With rev-vdW-DF2, we obtain for Hf4SiN2 (space group Cmcm) a density of electronic states g(E) within roughly 0.4 eV on either side of the Fermi level of 0.359 states/eV per atom. With DFT-PBEsol, we obtain for U2ReAl3 (space group P63/mmc, no. 194) a density of electronic states g(E) within roughly 0.4 eV on either side of the Fermi level of 1.585 states/eV per atom, a spin polarisation near the Fermi level of 41.23 %, a highest Γ-point phonon frequency of the simulation cell of 492.0 1/cm and a maximum spin magnetic moment on a single atom of 1.681 μB. Calculations on Zn substituting for Mg (site 1 of 5) in Mg12In3Bi (space group P4/mmm, no. 123) (1 in 24) with hybrid DFT (HSE06) (remark: doubtful) yield a density of electronic states g(E) within roughly 0.4 eV on either side of the Fermi level of 0.329 states/eV per atom. Calculations on AgAuIn2Te8 (space group P-1, no. 2) with OFR2 yield a density of electronic states g(E) within roughly 0.4 eV on either side of the Fermi level of 0.421 states/eV per atom.